Computed values

DFT (PBEsol) predicts that MnMoS3 [P21/m, No. 11] (remark: not the ground state) has a density of 4.871 g/cm³, a mean distance to the nearest neighbour of 2.285 Å, a lattice constant a of 6.650 Å, a lattice constant b of 3.137 Å, a lattice constant c of 8.677 Å and a β of the conventional cell of 111.5 °. DFT (PBEsol) predicts that metallic silver has a density of 10.76 g/cm³, a mean distance to the nearest neighbour of 2.866 Å, a lattice constant a of 4.053 Å and a mean distance from the Ag site to its 12 nearest neighbours of 2.866 Å. Experimentally, Ag (Fm-3m) has a density of 10.49 g/cm³ (at STP) and a = 4.086 Å (99.999% purity). DFT (PBEsol) gives InGa3B2Sb6 [P3m1] a density of 5.803 g/cm³, a mean distance to the nearest neighbour of 2.479 Å, a lattice constant a of 4.124 Å, a lattice constant c of 20.91 Å and a mean distance from the Sb site to its first shell of neighbours of 2.532 Å. DFT (PBE) gives CdCuCo4O8 [F-43m, No. 216] a density of 6.275 g/cm³, a mean distance to the nearest neighbour of 1.947 Å, a lattice constant a of 8.298 Å and a mean distance from the Cu site to its 4 nearest neighbours of 2.028 Å. DFT (PBEsol) gives Y2GaN3 [I4/mmm, No. 139] a density of 6.131 g/cm³, a mean distance to the nearest neighbour of 2.183 Å, a lattice constant a of 3.377 Å, a lattice constant c of 13.76 Å and a mean distance from the Y site to its 6 nearest neighbours of 2.376 Å. DFT (PBE) gives B2 PtHf [Pm-3m] a density of 16.84 g/cm³, a mean distance to the nearest neighbour of 2.881 Å, a lattice constant a of 3.327 Å and a mean distance from the Hf site to its 10 nearest neighbours of 2.970 Å. When PtHf (Pm-3m) is measured, a = 3.362 Å (CsCl type). DFT (PBE) predicts that magnesium dititanate [Pmmn, No. 59] has a density of 3.317 g/cm³, a mean distance to the nearest neighbour of 1.867 Å, a lattice constant a of 3.369 Å, a lattice constant b of 12.15 Å, a lattice constant c of 4.891 Å and a shortest distance from Ti to another atom of 1.734 Å. Experimentally, MgTi2O5 (Cmcm) has a density of 3.66 g/cm³ (theoretical full density). DFT (PBE) predicts that Ge3Sc2Se3Te3 [C2/m, No. 12] has a density of 5.334 g/cm³, a mean distance to the nearest neighbour of 2.787 Å, a lattice constant a of 12.77 Å, a lattice constant b of 5.787 Å, a lattice constant c of 8.143 Å and a β of the conventional cell of 106.4 °.